TaNbC (P2/m), -0.5% isotropic strain within the (001) plane by DFT (PBE) => density of states within about 0.2 eV of the Fermi level 0.319 states/eV per atom
CrSeTe (P3m1), +0.75% shear strain between [0001] and [11-20] by rev-vdW-DF2 => density of states within about 0.2 eV of the Fermi level 0.526 states/eV per atom, mean Fermi velocity 4.315 10⁵ m/s, spin polarisation near the Fermi level 55.53 %, largest spin moment on one atom 2.581 μB, energy relative to the unstrained cell 0.071 meV/atom, shear stress 0.134 GPa
Zr$_2$VRu$_3$Si$_3$ (Amm2) by DFT (PBE) => density of states within about 0.2 eV of the Fermi level 0.617 states/eV per atom, spin polarisation near the Fermi level 16.66 %, largest spin moment on one atom 0.916 μB
GeCSi6 (Pm) by GFN1-xTB (tight binding) => density of states within about 0.2 eV of the Fermi level 0.076 states/eV per atom